First-principles data

- zinc blende SiGe, H interstitial (Hᵢ), ordered alloy: HSE06 metastable (+/0) level relative to the valence band maximum 0.80 eV, metastable (+/0) level's depth below the conduction band minimum 0.30 eV, metastable (0/-) level relative to the valence band maximum 0.19 eV, metastable (0/-) level's depth below the conduction band minimum 0.91 eV